Computed values

gaseous BH2(OtBu) | PBE0-D3(BJ) | coordination bond length B-H, central atom to ligand 1.197 Å | coordination bond length B-O, central atom to ligand 1.338 Å | IAO charge on the central B 0.14 e | QTAIM charge on the central B 2.05 e
amorphous Si4O5N2, one Ar atom, at one cell's lowest site, centred 3.21 Å from the nearest atom of the undisturbed glass, closest contact Ar to O 3.22 Å | r²SCAN on r²SCAN+rVV10 geometries (remark: not checked against measurements; a learned potential made the glass) | binding energy of the dissolved species in the host (free gas as zero, negative if bound) -0.05 eV
clean Cu(100) + 3.9 Cl/nm², recoil ejection of Cl from the surface, PKA: outermost Cl with 4 Cl–Cu bonds to the surface, E_PKA = 3.758 eV, direction: outward normal, cell: 1.01 nm², temperature: 0 K, one trajectory | r²SCAN molecular dynamics (remark: the fragment may still share charge with the slab where its flight was stopped) | instantaneous restoring force experienced by Cl at time 13.26 fs 1.58 eV/Å | instantaneous restoring force experienced by Cl at time 24.61 fs 1.60 eV/Å | instantaneous restoring force experienced by Cl at time 40.57 fs 1.28 eV/Å | instantaneous restoring force experienced by Cl at time 60.02 fs 0.85 eV/Å | instantaneous restoring force experienced by Cl at time 79.22 fs 0.43 eV/Å
methylated amorphous SiO2 (a model of SiOCH), with 2.8 Si-CH3 and 1.4 OH per nm², reaction O-H* + SiHCl3 → O-SiHCl2* + HCl, 1.45 nm² cell, gas at 10 Pa | transition-state theory on optB88-vdW//r²SCAN+rVV10 (remark: r2SCAN+rVV10 missed its lab check on sticking probabilities; a higher saddle may lie on the way; one patch of a glass that a learned potential made; the slab may have a lower form) | log10 of the net rate per site in s⁻¹ at 150 °C, ignoring competing reactions -4.8 | log10 of the net rate per site in s⁻¹ at 250 °C, ignoring competing reactions -4.1 | log10 of the net rate per site in s⁻¹ at 350 °C, ignoring competing reactions -3.5 | log10 of the net rate per site in s⁻¹ at 450 °C, ignoring competing reactions -3.1
hydroxylated alpha-Al2O3 (0001) surface with 15.3 bridging OH groups per square nanometre, reaction O-SiMe3* + Al2Me6 → O-Al2Me5* + SiMe4 (inhibitor's displacement; following O-H* + SiMe3(NMe2) → O-SiMe3* + HNMe2; the grafted Si is bonded to one O of the surface), 1.37 nm² surface cell | ωB97M-V//r²SCAN+rVV10 (remark: not checked against measurements; a higher saddle may lie on the way; a lower path may exist; crowded by its periodic images; other bonds change too) | activation barrier from the adsorbed state 2.60 eV | ΔE‡ measured from the infinitely separated reactants 1.77 eV | Ea,rev (from adsorbed products) 3.08 eV | overall energy barrier including desorption (largest rise from any state to a later one) 2.60 eV
Wulff-shaped particle of α-PbO2-type (Pbcn) TiO2, bare, from bulk and surface energies alone | LDA on r²SCAN+rVV10 geometries (remark: the same calculation in r2SCAN+rVV10 missed its lab check; probably wrong, as the bulk phases come out in the wrong order) | equivalent sphere diameter above which it is more stable than the rutile (P42/mnm) phase (at that phase's density) 16 nm
hcp-Ru STGB (11-21)[1-100] with Ni solute, one Ru atom replaced by solute per 0.84 nm² of GB, 0.7 Å from the boundary plane | r2SCAN (remark: this method missed its lab check) | E_seg vs. substitutional solute in bulk Ru (E_seg < 0: segregation favored) -0.41 eV
amorphous indium gallium zinc oxide with an atomic ratio of In:Ga:Zn = 3:1:1, O atom (bonded to 2 In and 1 Ga; 2.79 Å from the defect) at an O vacancy holding one H (charge +1; as H on metal; the missing O was bonded to 3 In and 1 Ga; nearest metals Ga at 2.0 Å, In at 2.3 Å, In at 2.4 Å, In at 2.5 Å and In at 2.9 Å) | r2SCAN (remark: such values missed their lab check; a learned potential made the glass) | ¹⁷O QCC (C_Q) 4.44 MHz | electric field gradient asymmetry parameter 0.83